Simulation summary

When Cd₂Mg₂S₂TeSe in Cmm2, orthorhombic is calculated with r2SCAN+rVV10 (remark: doubtful: it includes the strain energy of another functional's geometry), the MgCdSSe–MgCdSTe mixing energy (Pmm2 endmembers as reference) is 6.364 meV/atom.